DFT results

## wurtzite GaN in P63mc, P on N's site next to interstitial N, charge 0, spin 1/2, about Cs symmetry, nucleus: Ga with 4 N at 1.93 to 1.96 Å, 5.07 Å from the atom with the most spin, mean of 2 alike
r2SCAN on HSE06 geometries results
quadrupole coupling eQVzz/h of ⁶⁹Ga: -5.51 MHz
net spin on the atom (in its Voronoi cell): 0.005 electrons

## β-Ga2O3 in C2/m, Al on Ga's site next to Li on Ga's site, charge -1, spin 1/2, on the Ga site with 4 O at a mean 1.84 Å and the Ga site with 6 O at a mean 2.00 Å, about C1 symmetry, nucleus: Ga with 6 O at 1.93 to 2.09 Å, 2.01 Å from the atom with the most spin
HSE06 results
quadrupole coupling eQVzz/h of ⁶⁹Ga: 13.2 MHz
field-gradient asymmetry η: 0.24
net spin on the atom (in its Voronoi cell): -0.007 electrons
net s spin on the atom (in its PAW sphere): -0.004 electrons
net p spin on the atom (in its PAW sphere): -0.007 electrons